DFT results

According to SOGGA, RbSc5Se8 (space group C2/m, No. 12) has an orientationally averaged effective hole mass (harmonic average) of 0.326 m₀. At the r2SCAN+D3(BJ)-ATM level, a freestanding sheet of ordered YOBr0.5I0.5 (space group P4mm, No. 99) (2 layers) shows an orientationally averaged effective hole mass (harmonic average) of 0.500 m₀. At the HSE06 level, GaHO3S (space group P-1, No. 2) shows an orientationally averaged effective hole mass (harmonic average) of 2.580 m₀. According to r2SCAN, Cd3SSeTe (space group Cc, No. 9) has an orientationally averaged effective hole mass (harmonic average) of 0.312 m₀. According to SG4, Br6Ca2Pb (space group P-31m, No. 162) has an orientationally averaged effective hole mass (harmonic average) of 0.692 m₀. At the HLE17 level, AuBr2ClK4 (space group P2/m, No. 10) (remark: doubtful) shows an orientationally averaged effective hole mass (harmonic average) of 2.542 m₀. According to rev-vdW-DF2, PbSnTe2 (space group Amm2, No. 38) (remark: doubtful: the gap is so narrow that the bands may be inverted) has an orientationally averaged effective hole mass (harmonic average) of 0.133 m₀. Measurements on Pb0.50Sn0.50Te (alloy) find a hole mass of 0.385 m_e (4.5e+20 carriers per cm³, 77 K, electric susceptibility mass, p-type, infrared reflectivity). According to r2SCAN+rVV10, ordered BiSbS0.5Te2.5 (space group P2/m, No. 10) (remark: doubtful: the gap is so narrow that the bands may be inverted) has an orientationally averaged effective hole mass (harmonic average) of 0.106 m₀. At the HSE12 level, Sc2Zr2O7 (space group C2/m) (remark: doubtful) shows an orientationally averaged effective hole mass (harmonic average) of 2.559 m₀. At the r2SCAN+rVV10 level, AgCs2CuO4 (space group Amm2, No. 38) (remark: doubtful) shows an orientationally averaged effective hole mass (harmonic average) of 2.258 m₀. According to r2SCAN-L, PbSe2Zn (space group P63mc, No. 186) has an orientationally averaged effective hole mass (harmonic average) of 0.792 m₀. According to r2SCAN+D3(BJ), Ag3Br6ClI2 (space group C2/m, No. 12) has an orientationally averaged effective hole mass (harmonic average) of 1.110 m₀. According to GAM, AsI6MnTl (space group P312, No. 149) has an orientationally averaged effective hole mass (harmonic average) of 0.660 m₀ and a maximum site-projected spin moment of 4.428 Bohr magnetons. At the mBJ level, ordered Ca3Si0.5Ge0.5N3 (space group R3, No. 146) shows an orientationally averaged effective hole mass (harmonic average) of 1.299 m₀. At the r2SCAN+D3(BJ)-ATM level, La2O2Pd (space group I4/mmm, No. 139) shows an orientationally averaged effective hole mass (harmonic average) of 0.199 m₀. At the LDA level, NbTeSeI2 (space group C2/m) shows an orientationally averaged effective hole mass (harmonic average) of 1.167 m₀.